Calculated properties

crystal  symmetry  functional  calculated band gap [eV]
RhAl  R-3m  HSE12  0.00
AuZn₂Zr  P4/mmm  optB88-vdW  0.00